Calculations on manganese diffusion via vacancies in hexagonal niobium disilicide (NbSi2) [P6222, No. 180] (Nb-substitutional, in a pair with V_Nb, rich limits at Δμi = 0 or zero vacancy formation energy, whichever is reached first, without other compounds) with PBEsol on r2SCAN geometries (remark: the same calculation in r2SCAN missed its lab check; an upper bound; a lower path may be missing; diffusion in real samples may be far faster) yield an activation energy of diffusion with equilibrium vacancies (Nb-rich) of 8.46 eV and an activation energy of diffusion with equilibrium vacancies (Si-rich) of 6.49 eV. With RPBE on r2SCAN geometries, we obtain for tin diffusion via vacancies in hexagonal zirconium diboride (ZrB2) [P6/mmm, No. 191] (Zr-substitutional, in a pair with V_Zr, rich limits at Δμi = 0 or zero vacancy formation energy, whichever is reached first, without other compounds) (remark: the same calculation in r2SCAN missed its lab check; may not be converged with the cell's size; diffusion in real samples may be far faster) an activation energy of diffusion with equilibrium vacancies (Zr-rich) of 9.49 eV and an activation energy of diffusion with equilibrium vacancies (B-rich) of 6.50 eV. Calculations on rhenium diffusion via vacancies in trigonal Ni-Al compound Ni2Al3 [P-3m1, No. 164] (Al-substitutional, in a pair with V_Al, rich limits at Δμi = 0 or zero vacancy formation energy, whichever is reached first, without other compounds) with optB86b-vdW on r2SCAN geometries (remark: the same calculation in r2SCAN missed its lab check; diffusion in real samples may be far faster) yield an activation energy of diffusion with equilibrium vacancies (Ni-rich) of 2.94 eV and an activation energy of diffusion with equilibrium vacancies (Al-rich) of 3.97 eV. With PBEsol on r2SCAN geometries, we obtain for La migration by the vacancy mechanism in PtAl2 [Fm-3m] (on Al's site, paired with a vacancy of Al, rich limits set by the pure elements or spontaneous vacancies, ignoring other compounds) (remark: the same calculation in r2SCAN missed its lab check; may not be converged with the cell's size; diffusion in real samples may be far faster) an activation energy of diffusion with equilibrium vacancies (Pt-rich) of 1.13 eV and an activation energy of diffusion with equilibrium vacancies (Al-rich) of 2.43 eV. Calculations on zirconium diffusion via vacancies in tetragonal dititanium nitride (Ti2N) [P42/mnm, No. 136] (Ti-substitutional, in a pair with V_Ti, rich limits at Δμi = 0 or zero vacancy formation energy, whichever is reached first, without other compounds) with optB86b-vdW on r2SCAN geometries (remark: the same calculation in r2SCAN missed its lab check; diffusion in real samples may be far faster) yield an activation energy of diffusion with equilibrium vacancies (Ti-rich) of 6.06 eV and an activation energy of diffusion with equilibrium vacancies (N-rich) of 3.89 eV. Calculations on Os migration by the vacancy mechanism in TiN [Fm-3m] (on N's site, paired with a vacancy of N, rich limits set by the pure elements or spontaneous vacancies, ignoring other compounds) with PBEsol on r2SCAN geometries (remark: the same calculation in r2SCAN missed its lab check; diffusion in real samples may be far faster) yield an activation energy of diffusion with equilibrium vacancies (Ti-rich) of 2.34 eV and an activation energy of diffusion with equilibrium vacancies (N-rich) of 4.88 eV. With r²SCAN, we obtain for nickel diffusion via vacancies in hexagonal hafnium (Hf) [P63/mmc, No. 194] (occupying the Hf lattice site, associated with a missing Hf atom) (remark: this method missed its lab check on differences between solutes) an activation energy of diffusion with equilibrium vacancies of 3.14 eV and an activation energy of diffusion at a fixed vacancy concentration of 0.62 eV. Calculations on Pd migration by the vacancy mechanism in RuAl [Pm-3m] (starting from Pd on Al's site and a vacancy of Al, whose lowest pair has Pd moved to Ru's site, rich limits set by the pure elements or spontaneous vacancies, ignoring other compounds) with optB86b-vdW on r2SCAN geometries (remark: the same calculation in r2SCAN missed its lab check; a structure wasn't relaxed in its final electronic state; a lower, disordered structure isn't counted; an upper bound; the vacancy wasn't relaxed in its final electronic state; diffusion in real samples may be far faster) yield an activation energy of diffusion with equilibrium vacancies (Ru-rich) of 5.21 eV and an activation energy of diffusion with equilibrium vacancies (Al-rich) of 6.47 eV.